DFT results

Within HSE06-D3(BJ)//r2SCAN+rVV10, the reaction O-Ti(C5Me5)(OMe)2* + O3 → O-Ti(OMe)2(C5Me5O3)* (oxidant's insertion; following O-H* + Ti(C5Me5)(OMe)3 → O-Ti(C5Me5)(OMe)2* + MeOH; the grafted Ti is bonded to one O of the surface) on alpha-cristobalite SiO₂ (101) surface, single silanol coverage 4.9 /nm² (1.63 nm² cell) (remark: not checked against measurements; one determinant describes ozone poorly) is found to have a transition-state energy (relative to the separated reactants) of 0.29 eV and a reverse barrier (largest rise from a minimum to a saddle) of 1.18 eV.